[PBEsol] Zr₂Fe₃Rh (No. 194), neutral Fe vacancy (VFe), 36-atom supercell, referenced to the pure elements (remark: doubtful): defect formation enthalpy ΔH_f = 2.49 eV
[MACE-MPA-0+D3(BJ) (machine-learned potential)] magnesium metagermanate (MgGeO₃) (No. 11): formation energy from the elements = -2.33 eV per atom; vs lab value: MgGeO3 (phase not stated): formation enthalpy = -1208.3 kJ/mol, or -2.5046 eV/atom (298 K)
[r2SCAN] V₇SiAl₄C₄ (No. 164), intermediate pair: shortest Si–Si distance = 3.953 angstrom
[r2SCAN+rVV10] CaRhIrSn₂ (No. 129), (100)-oriented surface, t_film = 8.8 Å: work function φ = 4.16 eV
[PBEsol] VIrCoAl (No. 216), (110)-oriented surface, t_film = 6.2 Å: DOS within ~0.2 eV of E_F = 0.884 states/eV per atom, spin polarisation near the Fermi level = 3.84 %, largest atomic spin magnetic moment = 0.625 μB
[SevenNet-0 (machine-learned potential)] CuBiSF₂ (No. 63) (remark: without LO-TO splitting): ω_max(Γ) = 404 cm⁻¹
[vdW-DF2] La₄ZrTi₃Si₄ (No. 121): DOS within ~0.4 eV of E_F = 1.248 states/eV per atom
[LDA] Ag₃ScAl₂O₆ (No. 12): AgAlO₂–AgScO₂ mixing energy (R3̄m endmembers as reference) = 24.86 meV per atom
[r2SCAN] Cr3GaTiSe8 (R3m), neutral Cr vacancy, 26-atom cell: avg. 1NN radial relaxation around the defect (+ outward, − inward) = 0.014 angstrom, maximum atomic displacement in the host lattice = 0.219 angstrom
[r2SCAN] Zr3Ta2C5, (100) film, about 14 Å thick ({211} on the underlying cubic axes): DOS within ~0.2 eV of E_F = 0.383 states/eV per atom
[HSE06+D3(BJ)] GeSeTe (No. 156), two-dimensional crystal, 1L (remark: doubtful: it includes the strain energy of another functional's geometry): formation energy from the elements = 0.13 eV per atom
[r2SCAN+D3(BJ)] Ru3RhPt2 (P3m1), (11-20) surface, 6.8 Å film: surface formation energy = 3.38 J/m²
[PBEsol] In₄AlP₂Sb₃ (No. 8): θ_D from elastic constants = 240.4 K
[r2SCAN+rVV10] Ru₂CoNi₃Al₆ (No. 156), neutral Al-on-Ru antisite defect (AlRu) (next to 8 Al, 3 Ni and 3 Ru), 48-atom supercell: DOS within ~0.4 eV of E_F = 0.417 states/eV per atom
[HISS] CoPd3Ni4 (I4/mmm), (100) surface, 9.2 Å film (remark: doubtful: the cells may be in different spin or electronic states, so their differences needn't come from the stated change): magnetization M = 0.78 Bohr magnetons per atom
[PBEsol] Nb₅Se₄ (No. 87): atomic volume = 18.3 Å3/atom